wurtzite AlN with Zn on 8.33% of the cation sites and Ti on 8.33% of the cation sites, (0001) film at 0% biaxial strain, one quasi-random Al40Zn4Ti4N48 cell, single domain | r2SCAN (remark: not checked against measurements) | elastic stiffness constant C11 372 GPa | elastic stiffness constant C12 142 GPa | elastic stiffness constant C13 114 GPa | elastic stiffness constant C33 331 GPa | elastic stiffness constant C44 110 GPa
amorphous phase of In-Ga-Zn-O with 1:4:1 cation stoichiometry, In atom (bonded to 4 O; to 5 O without the defect; 3.93 Å from the defect) at an O vacancy holding one H (charge -1; as H on metal; the missing O was bonded to 1 In and 2 Ga; nearest metals Ga at 1.7 Å, In at 1.8 Å, Ga at 2.3 Å, Ga at 3.2 Å and Ga at 3.3 Å) | r2SCAN (remark: such values missed their lab check, which had only other elements; a learned potential made the glass; metals trap two of the electrons, and in HSE06 such forms are almost never as stable as charge +1) | ¹¹⁵In quadrupole coupling C_Q (eQV_zz/h) 320 MHz | η (EFG) 0.46
tetragonal-phase (P4mm) PbTiO3(001) with SrO-terminated SrNbO3(001) top and bottom contacts shorted together, 17 cation planes thick, ending in TiO2, cubic perovskite SrNbO3 strained to fit the film, abrupt single-domain model, planes counted from the interface that the polarization points away from | r2SCAN+rVV10 (remark: not checked against measurements) | plane-resolved DOS at E = EF in cation plane no. 7 0.30 per eV per cation | plane-resolved DOS at E = EF in cation plane no. 8 0.0045 per eV per cation | plane-resolved DOS at E = EF in cation plane no. 9 0.46 per eV per cation | plane-resolved DOS at E = EF in cation plane no. 10 0.0062 per eV per cation | plane-resolved DOS at E = EF in cation plane no. 11 0.65 per eV per cation | plane-resolved DOS at E = EF in cation plane no. 12 0.0090 per eV per cation
gas-phase dissociative electron attachment e⁻ + CH3CHFCH3 → iPr + F⁻, parent molecule: 2-fluoropropane | CCSD(T)//ωB97X-D3(BJ) (remark: not checked against measurements) | thermochemical onset at 0 K 1.55 eV
methylated amorphous SiO2 (a model of SiOCH), with 2.8 Si-CH3 and 1.4 OH per nm², reaction [C5H15N2Si]* + Ru(tmm)(CO)3 → [C5H15N2Si]Ru(tmm)(CO)2* + CO (Ru(tmm)(CO)3 = tricarbonyl(trimethylenemethane)ruthenium) at a full inhibitor layer of tris(dimethylamino)(methyl)silane (bound by SiMe(NMe2)3 + H* → SiC5H15N2* + C2H7N; 0.7 per nm²), 1.45 nm² cell, gas at 10 Pa | transition-state theory on r2SCAN+rVV10 (remark: not checked against measurements; an unconfirmed saddle; one patch of a glass that a learned potential made; the slab may have a lower form; with estimated vibrations) | log10 of the pre-exponential factor for the reaction from the adsorbed state in s⁻¹ at 250 °C 13.1 | lg(k/s⁻¹) for the reaction starting from the adsorbed state, 250 °C -6.1
an O vacancy in amorphous In-Ga-Zn oxide (In:Ga:Zn = 3:1:1) | HSE06 (remark: a learned potential made the glass; probably too shallow; leaves out levels buried in the valence band; some of its traps are shallow in r2SCAN, and may ionise in a larger cell) | site-to-site standard deviation of the filled Kohn-Sham defect level, q = 0 0.44 eV
Rh(100) with subsurface interstitial N, 1.7 N atoms/nm², most stable site 2.15 to 4.3 Å deep | rev-vdW-DF2 | height of the nitrogen atom over the uppermost atoms of the pristine surface -3.67 Å | r(N–nearest Rh) 2.00 Å | Bader charge on N -0.83 e
bare Ge(100), with buckled dimers (p(2×2)), O atom (bonded to 2 Ge of the surface) of reacted O2 (split into 2 × O (on Ge)), coverage 0.78 per nm² | r2SCAN+rVV10 (remark: other products may be lower) | bond length between adsorbate O and surface Ge 1.81 Å | height h above the top non-H atom of the adsorbate-free slab 0.0 Å
alpha-Al2O3 [R-3c], Se on O's site, net spin 0 μB at charge +4 and 1 μB at charge +3 | HSE06 (remark: it has rearranged away from the named sites; one charge is never the lowest (negative U); an unsure charge correction; such values missed their lab check) | free-to-bound emission linewidth at 0 K (electron capture in charge state +4) 0.68 eV | emission linewidth at 0 K for hole capture by the +3 charge state 0.74 eV
reaction H2* → 2 H* on Ru(0001) precovered with 1.3 PhEt per nm², 1.59 nm² cell, PhEt: ethylbenzene | r2SCAN+rVV10//rev-vdW-DF2 (remark: the same calculation in rev-vdW-DF2 missed its lab check on clean surfaces' barriers) | ETS − EIS, with the adsorbed reactant as initial state 0.05 eV | activation barrier for the back reaction starting from separately adsorbed products 0.78 eV | ETS − E(gas-phase reactant) -0.61 eV
InP(110) (clean surface), surface In atom (bonded to 3 P; 0.7 Å below the surface's top heavy atom; one of 6 alike) | HSE06 ΔSCF on r2SCAN+rVV10 geometries (remark: its calibration, in a metal, may not carry over) | In 3d5/2 binding energy (referenced to the vacuum level, calibrated to one measured line) 449.51 eV
PMe3 adsorbed on bare Cu(111), coverage 1.14 per nm², intact | rev-vdW-DF2 | min. d(P–Cu), adsorbate P to surface Cu 2.26 Å
gaseous WHF4, name: tetrafluorohydridotungsten | ωB97X-D3(BJ) | Hirshfeld charge q(W) 0.82 e | Hirshfeld charge q(H) -0.04 e | algebraically smallest Hirshfeld charge of an individual fluorine atom -0.24 e | highest net charge on an individual fluorine atom from Hirshfeld population analysis -0.15 e | Hirshfeld spin on W 0.80 | Hirshfeld spin on H 0.01
RuO2/o-Hf0.5Zr0.5O2/RuO2 stack in short circuit ((001)-oriented Pca2_1 film, O-terminated (100) electrodes), 8 cation planes thick, ordered alloy, rutile RuO2 strained to fit the film, abrupt single-domain model, polarization counted from cubic fluorite, polarized from bottom to top, with one O moved from the film's outermost layer into the electrode at the top interface, one per 79 Å², neutral cell | r2SCAN+rVV10 (remark: not checked against measurements; the moved atom left the layer that it was put in; the defect is spread over several sites; the film became distorted at an interface) | number of electrons donated by the defect to the bottom electrode's own atoms (Bader analysis) 0.06 | electron donation from the defect to the top electrode (TE) atoms by Bader partitioning -0.13 | Bader charge of the moved O -0.87 e | depth of the moved O past the electrode's first metal plane -0.35 Å
AbC AcB-stacked antiparallel bilayer SnSe2, at +2% biaxial strain, sites lettered from the bottom, anions in capitals | LDA (remark: not checked against measurements) | interlayer distance between facing atomic planes 2.611 Å | electrostatic potential of the top vacuum region relative to the bottom one 49.7 mV | rigid-layer shear (C) mode frequency 23.2 1/cm | rigid-layer breathing mode frequency 33.3 1/cm | change in average atomic-site electrostatic potential from the bottom layer to the top layer 55.9 mV
surface reaction (CH3)2NNH2* + O* ⟶ CH3N(CH2)NH2* + OH* on the W(110) slab | RPBE//rev-vdW-DF2 (remark: not checked against measurements) | reaction energy at infinite separation of the adsorbed species 0.60 eV